{"formula": "clean tungsten (110) surface", "case": "reaction Hhfac → C5HF6O2* + H* (by C-H scission; Hhfac = hexafluoroacetylacetone (enol)), 1.13 nm² slab cell, gas phase at 10 Pa", "xc": "transition-state theory on rev-vdW-DF2//r2SCAN+rVV10", "remark": "this method missed its lab check on sticking probabilities; with estimated vibrations", "log10 of the rate constant of the reaction from the adsorbed state in s⁻¹ (250 °C)": 3.5}
{"formula": "Hf0.5Zr0.5O2 in the polar orthorhombic phase (space group Pca2_1, No. 29) with uncompensated V_O on 6.25% of O sites", "case": "no applied stress, random alloy modelled by one Hf16Zr16O60 SQS, single-domain, axis convention: 1 the longest axis, 3 parallel to P on the fluorite-referenced branch", "xc": "PBEsol", "remark": "not checked against measurements", "elastic constant C44 [GPa]": 85, "elastic constant C55 [GPa]": 89, "elastic constant C66 [GPa]": 127}
{"formula": "Si(100)(2×1)-H, one H atop each dimer atom", "case": "etch step (*Si)2(*SiH)SiH + Cl2(g) → (*Si)2SiHCl + *SiHCl (Cl2 breaking the Si-Si dimer bond), 1.18 nm² surface cell", "xc": "r2SCAN+rVV10", "length of the new Si-Cl bond in the product (shorter of two) [Å]": 2.06, "length of the new Si-Cl bond in the product (longer of two) [Å]": 2.07}
{"formula": "Ru(0001), with a quarter layer of O in hcp hollows (2×2)", "case": "surface Ru atom (bonded to O and 9 Ru, and to N of the adsorbate; 1.1 Å below the adsorbate-free surface's top heavy atom) beside the adsorbed product of the step SiMe3(NMe2) → SiMe3* + NMe2*, coverage 0.99 per nm²", "xc": "r2SCAN+rVV10", "remark": "the product may have lower forms", "bond length Ru-O [Å]": 2.03, "shortest bond length Ru-Ru [Å]": 2.54, "longest bond length Ru-Ru [Å]": 2.86, "bond length Ru-N (to the adsorbate) [Å]": 2.13}
{"formula": "GaInO4Zn", "sg": "R3m, No. 160", "case": "Sb substituting for In, ordered structure, +2 charge state, defect concentration 1×10²⁰ cm⁻³, electron-phonon scattering neglected", "xc": "HSE06 (partly with r2SCAN force constants) + T-matrix and Boltzmann transport", "remark": "the same calculation in r2SCAN missed its lab check on dopants that give free carriers; the defect's scattering is probably a little low; the real, disordered material conducts heat much less well", "mean phonon-defect scattering rate (0.5 THz) [ns⁻¹]": 0.011, "mean phonon-defect scattering rate (1 THz) [ns⁻¹]": 0.15, "mean phonon-defect scattering rate (1.5 THz) [ns⁻¹]": 0.68, "mean phonon-defect scattering rate (2 THz) [ns⁻¹]": 2.5, "mean phonon-defect scattering rate (3 THz) [ns⁻¹]": 55, "mean phonon-defect scattering rate (4 THz) [ns⁻¹]": 74}
{"formula": "BRuTa", "sg": "Pmma, No. 51", "case": "structure optimized with r2SCAN, axes chosen so that a > c > b", "xc": "PBEsol", "product ρλ of resistivity and mean free path (constant mean free path, along a) [×10⁻¹⁶ Ω m²]": 19.8, "product ρλ of resistivity and mean free path (constant mean free path, along b) [×10⁻¹⁶ Ω m²]": 6.34, "product ρλ of resistivity and mean free path (constant mean free path, along c) [×10⁻¹⁶ Ω m²]": 68.6, "product ρλ of resistivity and mean free path (constant mean free path, from the conductivity's mean over directions) [×10⁻¹⁶ Ω m²]": 13.5}
{"formula": "cristobalite-like GeSe2", "sg": "I-42d, No. 122", "case": "Zr substituting for Ge", "xc": "r2SCAN+rVV10 with HSE06 band edges", "zero phonon line (hole capture at charge -2) [eV]": 1.56, "relaxation energy (hole capture at charge -2) [eV]": 0.43, "mean phonon energy (hole capture at charge -2) [meV]": 17, "lower bound on the Huang Rhys factor (hole capture at charge -2)": 25.8, "classical barrier to nonradiative capture (hole capture at charge -2) [eV]": 0.74, "emission width at 300 K (hole capture at charge -2) [eV]": 0.36}
{"formula": "a shorted capacitor of polar (Pca21) Hf0.5Zr0.5O2 (001) between Hf-ended HfN(111) electrodes", "case": "8 cation planes thick, ordered alloy, rock-salt HfN strained to fit the film, abrupt single-domain model, polarization counted from cubic fluorite, planes counted from the interface that the polarization points away from", "xc": "r2SCAN+rVV10", "remark": "not checked against measurements; the electrode is strained by up to 5.3%; the film became distorted at an interface", "density of states at the Fermi level in cation plane 7 [per eV per cation]": 0.056, "density of states at the Fermi level in cation plane 8 [per eV per cation]": 0.36}
{"formula": "Si dangling bond (backed by three Si) with added OH near the interface of nitrided SiO2 on Si(001)", "case": "at a depth of 1.4 Å in the Si from interface 1", "xc": "HSE06", "remark": "one site in one model; the site was built around H, so may be tight; a lower structure may be missing; not checked against measurements", "binding energy (positive if bound) relative to a free OH radical (charge 0 before and after) [eV]": 4.65, "binding energy (positive if bound) relative to a free OH radical (Fermi level at the VBM of Si) [eV]": 4.65, "binding energy (positive if bound) relative to a free OH radical (Fermi level at mid-gap of Si) [eV]": 4.65, "binding energy (positive if bound) relative to a free OH radical (Fermi level at the CBM of Si) [eV]": 4.34}
{"formula": "NH(ads) + O(ads) → OH(ads) + N(ads) on Si-terminated Mo3Si(110)", "xc": "harmonic transition-state theory on r2SCAN+rVV10//rev-vdW-DF2", "remark": "the same calculation in rev-vdW-DF2 missed its lab check on barriers", "log10 of the forward rate constant in s⁻¹ (200 °C, per site at unit coverages)": 6.4, "log10 of the forward rate constant in s⁻¹ (300 °C, per site at unit coverages)": 7.9, "log10 of the forward rate constant in s⁻¹ (400 °C, per site at unit coverages)": 8.6, "log10 of the backward rate constant in s⁻¹ (300 °C, per site at unit coverages)": 13.0}
{"formula": "gas-phase dissociation Ta(NEt2) → Ta + NEt2", "xc": "B2GP-PLYP-D3(BJ)//ωB97X-D3(BJ)", "remark": "not checked against measurements; spin-contaminated; an atom's spin-orbit lowering may be too small", "bond dissociation energy at 0 K [eV]": 3.59}
{"formula": "gas-phase reaction Al(OMe)3 → AlH(OMe)2 + HCHO", "xc": "transition-state theory on ωB97M-V//PBE0-D3(BJ)", "remark": "not checked against measurements; the saddle lies below the separated products", "log10 of the high-pressure rate constant in s⁻¹ (200 °C)": -8.3, "log10 of the high-pressure rate constant in s⁻¹ (300 °C)": -4.4, "log10 of the high-pressure rate constant in s⁻¹ (400 °C)": -1.7}
{"formula": "amorphous InGaO_x (In/Ga = 1/1)", "case": "O atom (bonded to 4 In; 2.85 Å from the defect) at interstitial H (charge +1; as a hydroxyl; nearest metals In at 2.6 Å, In at 2.7 Å, In at 2.7 Å, In at 3.0 Å and Ga at 3.0 Å)", "xc": "LAK on r2SCAN geometries", "remark": "such values missed their lab check; a learned potential made the glass; includes a lasting rearrangement of the glass; the sign means little, as η is near 1", "quadrupole coupling C_Q of ¹⁷O [MHz]": -2.05}
{"formula": "gas-phase dissociative electron attachment e⁻ + ZrCpCl3 → ZrCpCl2 + Cl⁻", "xc": "B2GP-PLYP-D3(BJ)//ωB97X-D3(BJ)", "remark": "not checked against measurements", "thermochemical threshold energy at 0 K [eV]": 1.28}
{"formula": "gaseous GaCl2I", "case": "name: dichloroiodogallium", "xc": "binary-encounter-Bethe (BEB) theory on Hartree-Fock orbitals with an ωB97M-V threshold", "remark": "not checked against measurements", "total electron-impact ionization cross section at 12 eV [Å²]": 0.484, "total electron-impact ionization cross section at 15 eV [Å²]": 2.31, "total electron-impact ionization cross section at 20 eV [Å²]": 5.77, "total electron-impact ionization cross section at 30 eV [Å²]": 9.91, "total electron-impact ionization cross section at 50 eV [Å²]": 12.9, "total electron-impact ionization cross section at 70 eV [Å²]": 13.3}
{"formula": "aminated m-HfO2(001) with 3.8 bridging NH2/nm² and 3.8 bridging OH/nm²", "case": "surface Hf atom (bonded to 5 O and N, and to O of the adsorbate; 1.2 Å below the adsorbate-free surface's top heavy atom) beside reacted acetic acid (split into C2H3O2 (on Hf) and H (on N)), adsorbed at an areal density of 0.95/nm²", "xc": "PBEsol ΔSCF on r2SCAN+rVV10 geometries", "remark": "its lab check passed, but had no case like this; the surface is metastable, as it has a lower form; its calibration, in a metal, may not carry over; other products may be lower; less sure for a transition metal in a compound", "core-level Hf 4f7/2 binding energy (from the vacuum level of the adsorbate-free surface, calibrated to one measured line) [eV]": 20.43}
{"formula": "gas-phase reaction Co(MeCp)(cod) → Co(cod) + MeCp", "case": "cod: 1,5-cyclooctadiene", "xc": "a collision-limit estimate on ωB97M-V//PBE0-D3(BJ)", "remark": "not checked against measurements; unsure, as CCSD(T) disagrees; spin-contaminated", "log10 of an upper bound on the high-pressure rate constant in s⁻¹ (200 °C)": -20.1, "log10 of an upper bound on the high-pressure rate constant in s⁻¹ (300 °C)": -12.9, "log10 of an upper bound on the high-pressure rate constant in s⁻¹ (400 °C)": -7.8}
{"formula": "CaSi", "sg": "Cmcm, No. 63", "case": "Ca interstitial", "xc": "RPBE + transition-state theory with r2SCAN vibrations", "remark": "the same calculation in r2SCAN missed its lab check on diffusion in compounds", "log10 of the defect's own diffusion coefficient in cm²/s at 300 °C (along a)": -7.3}
{"formula": "second transition state in the aqueous cleavage of the Si-N bond of Si(NH2)3-NHSiH3 (a cluster model of silicon nitride) by two HF", "case": "3 further explicit waters, etchant at 1 mol/L, its parts already together, associative path; at this point: 2 H transfers", "xc": "B3LYP-D4/C-PCM", "Si-N distance (bond to the leaving group) [Å]": 1.730, "magnitude of the imaginary frequency [cm-1]": 912}
{"formula": "tungsten at the coincidence-lattice interface of rhodium (111) with the (0001) face of β-phase Si3N4", "case": "solute coverage 1 atom per 1.56 nm², 25:3 coincidence cell, 30° rotation, Si3N4 strained 2% and 2%", "xc": "RPBE", "remark": "not checked against measurements; an idealized interface, with no sites tried inside the Si3N4", "segregation energy from a substitutional site in bulk Rh (negative if bound) (most stable site) [eV]": -0.23}
{"formula": "gas-phase reaction SiH3(NMe2) + NH3 → SiH2(NH2)(NMe2) + H2", "xc": "transition-state theory on PBE0-D3(BJ)", "remark": "not checked against measurements; the barrier from the reactants' complex may be much higher", "log10 of the rate per molecule in s⁻¹ under 100 Pa of the co-reactant (200 °C)": -12.6, "log10 of the rate per molecule in s⁻¹ under 100 Pa of the co-reactant (300 °C)": -10.1, "log10 of the rate per molecule in s⁻¹ under 100 Pa of the co-reactant (400 °C)": -8.2}
{"formula": "GaN", "case": "As substituting for Ga, spin magnetic moments of 1 and 0 μB in charge states +1 and 0, respectively", "xc": "DD-r2SCAN", "remark": "one charge is never the lowest (negative U); such values missed their lab check", "vertical photoionization energy (electron release from charge 0) [eV]": 2.36, "vertical emission energy if radiative (hole capture at charge 0) [eV]": 1.33}
{"formula": "CHNH* → CH* + NH* on Mo(321)", "xc": "rev-vdW-DF2", "remark": "this method missed its lab check", "activation barrier from the adsorbed reactant [eV]": 0.54}
{"formula": "aqueous silicon–hydrogen bond oxidation in the SiH(SiH3)2–H cluster model of Si with HO2⁻ as the oxidant", "case": "1 further explicit water, etchant at 1 mol/L, multistep oxidation", "xc": "DLPNO-CCSD(T)/CBS//B3LYP-D4 plus ωB97M-V/SMD solvation", "remark": "this method missed its lab check; in ωB97M-V/SMD it lies below a neighboring minimum, so is no barrier from that side; with so few waters the separated reactants lie too high, so the etchant seems too reactive", "Gibbs energy of the first transition state relative to the separated reactants (Si-O forms, 25 °C) [kJ/mol]": 28.8}
{"formula": "a-SiBCN containing 8 at.% H (Si28B24N54C8H10 cell)", "case": "one Ne atom, lowest-energy solute site in one amorphous cell, centred 3 Å from the nearest atom of the solute-free host, minimum solute–host separation r(Ne–H) = 3.00 Å", "xc": "rev-vdW-DF2 on r2SCAN+rVV10 geometries", "remark": "not checked against measurements; the glass is a bond-switching model", "solution energy (from the free gas, negative if bound) [eV]": -0.13}
{"formula": "r-TiO2 (rutile phase)", "case": "(110) film strained 25% of the way to the lattice of SnO2, space group Ima2, the ideal rutile cell's axes a ≤ b", "xc": "PBEsol", "remark": "not checked against measurements", "lattice constant a [Å]": 4.595, "lattice constant b [Å]": 4.595, "lattice constant c [Å]": 3.007, "volume per formula unit [Å³]": 31.75, "largest deviation of a cell angle from 90° [degrees]": 1.0}
{"formula": "gas-phase electron-impact dissociative ionization e + SiF3(NiPr2) → SiF2(NiPr2)⁺ + F + 2e", "xc": "PBE0-D3(BJ)//ωB97X-D3(BJ)", "remark": "not checked against measurements", "thermochemical threshold energy at 0 K [eV]": 13.45}
{"formula": "Si(OSiH3)3-OH cluster model of SiO2 at the second transition state of Si–O cleavage by F⁻(aq)", "case": "3 further explicit waters, etchant at 1 mol/L, associative path; at this point: Si-O breaks and H transfer", "xc": "B3LYP-D4/C-PCM", "Si-O distance (bond to the leaving group) [Å]": 3.027, "magnitude of the imaginary frequency [cm-1]": 832}
{"formula": "gas-phase reaction GaCl2(OMe) → GaCl(OMe) + Cl", "xc": "a collision-limit estimate on ωB97M-V//PBE0-D3(BJ)", "remark": "not checked against measurements", "log10 of an upper bound on the high-pressure rate constant in s⁻¹ (200 °C)": -28.0, "log10 of an upper bound on the high-pressure rate constant in s⁻¹ (300 °C)": -20.2, "log10 of an upper bound on the high-pressure rate constant in s⁻¹ (400 °C)": -14.6}
{"formula": "4H-CSi", "sg": "P63mc, No. 186", "case": "H in an interstitial position paired with H in an interstitial position, 4H phase, in the 0 charge state", "xc": "r2SCAN", "Bader charge of Si (mean over 3 atoms 2.0 Å from the defect's centre) [e]": 2.71, "Bader charge of C (mean over 2 atoms 2.1 Å from the defect's centre) [e]": -2.69, "Bader charge of C (one atom 2.2 Å from the defect's centre) [e]": -2.69, "Bader charge of C (mean over 3 atoms 2.3 Å from the defect's centre) [e]": -2.69, "Bader charge of Si (mean over 3 atoms 2.5 Å from the defect's centre) [e]": 2.72, "Bader charge of Si (mean over 2 atoms 3.7 Å from the defect's centre) [e]": 2.74}
{"formula": "adsorbate-free Cu(111)", "case": "N atom (bonded to 3 C; one of 2 alike) of intact adsorbed 1,3-dimethylimidazol-2-ylidene, adsorbed at an areal density of 1.14/nm²", "xc": "r2SCAN on r2SCAN+rVV10 geometries", "remark": "the hole is probably overscreened in this small cell", "Bader charge of N (with the core hole, counting its charge) [e]": -1.22, "adsorbate's gain of Bader electrons with the core hole (which overstates the charge transfer)": 0.70}
{"formula": "gaseous tetrachlorooxotungsten (WOCl4)", "case": "O atom (bonded to W), gas phase, single molecule", "xc": "RPBE ΔSCF on r2SCAN+rVV10 geometries", "remark": "its lab check passed, but lacked some of these elements", "core-level O 1s binding energy (from the vacuum level, calibrated to one measured line) [eV]": 538.66, "core-level O 1s binding-energy shift (relative to O bonded to 2 H in gaseous H2O) [eV]": -1.24}